{"compound": "rock-salt ZrP", "method": "r²SCAN", "ΔEf [eV per atom]": -1.5}